Computed values

According to HSE06 hybrid DFT, NpF3 (neptunium trifluoride) (P63/mmc, no. 194) (remark: doubtful) has a calculated bandgap energy of 0.00 eV.